First-principles data

GGA-PBE run on HfTiO4 (No. 12) finished: lattice constant a = 10.94 angstrom, unit cell dimension b = 3.945 angstrom, c lattice constant = 7.733 angstrom, density = 6.172 g/cc, avg. NN distance r_NN = 1.959 angstrom, interaxial angle β in the conventional cell = 110.5 degrees; vs observed: HfTiO4 (Pbcn): density = 7.21 g/cm³
GGA-PBEsol run on WMoPt2 (No. 25), substitutional Au impurity at the Pt site (site 1 of 2), Au doping level: 25% finished: lattice constant a = 2.737 angstrom, unit cell dimension b = 4.492 angstrom, c lattice constant = 4.940 angstrom, average distance from the impurity site to the 12 nearest atoms = 2.787 angstrom, relative variation of the volume per atom = 1.512 %
r²SCAN run on SnSi2 (No. 8), substitutional C impurity at the Sn site (site 1 of 4), C doping level: 25% finished: lattice constant a = 17.13 angstrom, unit cell dimension b = 3.921 angstrom, c lattice constant = 7.919 angstrom, average distance from the impurity site to the 4 nearest atoms = 2.172 angstrom, relative variation of the volume per atom = -12.75 %
GGA-PBEsol run on Ti2CuAl (P4/mmm), Pb substituting for Al, 12.5% Pb finished: lattice constant a = 2.792 angstrom, c lattice constant = 15.40 angstrom, average distance from the impurity site to the 12 nearest atoms = 2.876 angstrom, relative variation of the volume per atom = 1.742 %
PBE+D3(BJ) run on WMoS2Te2 (No. 156), substitutional Sb impurity at the Te site (next to 3 Mo), 1/8 substitution finished: lattice constant a = 3.329 angstrom, c lattice constant = 12.68 angstrom, average distance from the impurity site to the 3 nearest atoms = 2.778 angstrom, relative variation of the volume per atom = -0.312 %
GGA-PBE run on Sc4In3N7 (No. 166), substitutional Ti impurity at the Sc site (site 2 of 2), Ti doping level: 8.33% finished: lattice constant a = 3.245 angstrom, c lattice constant = 55.50 angstrom, average distance from the impurity site to the 6 nearest atoms = 2.195 angstrom, relative variation of the volume per atom = -0.997 %
rev-vdW-DF2 run on SnGe3Se4 (No. 6) finished: lattice constant a = 4.416 angstrom, unit cell dimension b = 3.963 angstrom, c lattice constant = 11.21 angstrom
GGA-PBE run on LiPd2Sn (No. 225) finished: lattice constant a = 6.351 angstrom; vs observed: a = 6.26 Å (cubic, X-ray diffraction)
GGA-PBEsol run on Na2Zn2AsSb (No. 99) finished: lattice constant a = 4.257 angstrom, c lattice constant = 7.252 angstrom, density = 4.718 g/cc, avg. NN distance r_NN = 2.788 angstrom, mean bond length at the As site for 4-fold coordination = 2.604 angstrom
GGA-PBE run on delta′-LiAl3 (No. 221) finished: lattice constant a = 4.025 angstrom, density = 2.238 g/cc, avg. NN distance r_NN = 2.846 angstrom, shortest interatomic contact = 2.846 angstrom; vs observed: a = 4.01 Å (δ' (L1_2), precipitate in Al-Li alloys)
GGA-PBE run on Co4SiGe3 (R3) finished: lattice constant a = 6.505 angstrom, c lattice constant = 7.894 angstrom
r²SCAN run on Ge4STe3 (Cm) finished: lattice constant a = 11.97 angstrom, unit cell dimension b = 8.113 angstrom, c lattice constant = 4.412 angstrom
GGA-PBE run on LaYAl2O6 (R32) finished: lattice constant a = 5.370 angstrom, c lattice constant = 13.02 angstrom
GGA-PBEsol run on ScGe2SbSe5, substitutional Bi impurity at the Se site (next to 6 Ge) in a sheet, Bi doping level: 20% finished: lattice constant a = 3.911 angstrom, height difference Δz between the highest and lowest atoms = 13.74 angstrom, average distance from the impurity site to the 6 nearest atoms = 2.995 angstrom, relative variation of the area per atom = -0.475 %
GGA-PBE run on InGaAl2N4 (No. 82) finished: lattice constant a = 4.607 angstrom, c lattice constant = 9.123 angstrom
PBE+D3(BJ) run on GaS (No. 186), substitutional Bi impurity at the S site (site 1 of 4), 1/24 substitution finished: lattice constant a = 3.599 angstrom, c lattice constant = 31.42 angstrom, average distance from the impurity site to the 3 nearest atoms = 2.746 angstrom, relative variation of the volume per atom = 2.381 %
GGA-PBEsol run on Ga3As2Sb (No. 44), substitutional S impurity at the As site, S doping level: 10% finished: lattice constant a = 4.146 angstrom, unit cell dimension b = 12.37 angstrom, c lattice constant = 5.822 angstrom, average distance from the impurity site to the 4 nearest atoms = 2.490 angstrom, relative variation of the volume per atom = 0.469 %
GGA-PBEsol run on FePt, slab cut parallel to the (110) plane, ≈8-Å-thick layer finished: lattice constant a = 3.720 angstrom, unit cell dimension b = 3.795 angstrom, avg. NN distance r_NN = 2.614 angstrom, height difference Δz between the highest and lowest atoms = 5.648 angstrom
DFT-LDA run on Hf2AuAl3 (No. 166), substitutional Zr impurity at the Hf site, Zr doping level: 12.5% finished: lattice constant a = 5.243 angstrom, c lattice constant = 12.62 angstrom, average distance from the impurity site to the 16 nearest atoms = 3.094 angstrom, relative variation of the volume per atom = 0.292 %
GGA-PBEsol run on cubic PbTiO3 finished: lattice constant a = 3.921 angstrom, density = 8.345 g/cc, avg. NN distance r_NN = 2.123 angstrom, mean bond length at the Pb site for 12-fold coordination = 2.773 angstrom; vs observed: a = 3.96 Å (cubic perovskite); PbTiO3 (P4mm): density = 7.9 g/cm³ (single crystal)
PBE+D3(BJ) run on SnSSe (No. 164), substitutional I impurity at the Se site, 1/8 substitution finished: lattice constant a = 3.774 angstrom, c lattice constant = 12.07 angstrom, average distance from the impurity site to the 3 nearest atoms = 3.039 angstrom, relative variation of the volume per atom = 3.370 %
GGA-PBEsol run on PdF2 (No. 205) finished: lattice constant a = 5.276 angstrom, density = 6.532 g/cc, avg. NN distance r_NN = 2.155 angstrom, shortest interatomic contact = 2.155 angstrom; vs observed: a = 5.32 Å (cubic, distorted fluorite type); PdF2 (phase not stated): density = 5.76 g/cm³
GGA-PBEsol run on rock-salt VO (No. 225), substitutional Sn impurity at the vanadium site, 1/16 substitution finished: lattice constant a = 4.263 angstrom, average distance from the impurity site to the 6 nearest atoms = 2.331 angstrom, relative variation of the volume per atom = 5.262 %
GGA-PBE run on InGaP2 (No. 31), biaxially strained by -2.25% in the (001) plane finished: lattice constant a = 3.953 angstrom, unit cell dimension b = 7.944 angstrom, c lattice constant = 5.845 angstrom
GGA-PBEsol run on Heusler TiRu2Al (Fm-3m), Mn substituting for Ti, 1 in 8 finished: lattice constant a = 6.010 angstrom, average distance from the impurity site to the 8 nearest atoms = 2.565 angstrom, relative variation of the volume per atom = -0.763 %
r²SCAN run on HfWO4 (No. 65) finished: lattice constant a = 6.762 angstrom, unit cell dimension b = 6.932 angstrom, c lattice constant = 3.051 angstrom
GGA-PBEsol run on Zr3CN2 (No. 164), substitutional Ta impurity at the Zr site (next to 6 N), 1/12 substitution finished: lattice constant a = 3.241 angstrom, c lattice constant = 7.918 angstrom, average distance from the impurity site to the 6 nearest atoms = 2.216 angstrom, relative variation of the volume per atom = -1.111 %
GGA-PBEsol run on Mn2ZnAl (No. 123) finished: lattice constant a = 2.706 angstrom, c lattice constant = 6.973 angstrom, density = 6.575 g/cc, avg. NN distance r_NN = 2.589 angstrom, shortest interatomic contact = 2.588 angstrom
r²SCAN+D3(BJ) run on Mo2SSe2Te (P3m1), Sb substituting for Te (site 2 of 2), 1 in 6 finished: lattice constant a = 3.329 angstrom, c lattice constant = 26.05 angstrom, average distance from the impurity site to the 3 nearest atoms = 2.762 angstrom, relative variation of the volume per atom = -0.327 %
GGA-PBE run on ScAlO3 (No. 155), substitutional F impurity at the O site (next to 2 Al), F doping level: 8.33% finished: lattice constant a = 5.171 angstrom, c lattice constant = 13.64 angstrom, average distance from the impurity site to the 2 nearest atoms = 2.091 angstrom, relative variation of the volume per atom = 1.809 %
r²SCAN run on HfZrTi2O8 (No. 8), substitutional Al impurity at the Ti site (site 1 of 2), 1/6 substitution finished: lattice constant a = 10.80 angstrom, unit cell dimension b = 3.888 angstrom, c lattice constant = 7.745 angstrom, average distance from the impurity site to the 6 nearest atoms = 1.916 angstrom, relative variation of the volume per atom = -0.897 %
GGA-PBE run on zinc-blende AlN, substitutional Cd impurity at the Al site, 1/27 substitution finished: lattice constant a = 4.431 angstrom, average distance from the impurity site to the 4 nearest atoms = 2.168 angstrom, relative variation of the volume per atom = 1.700 %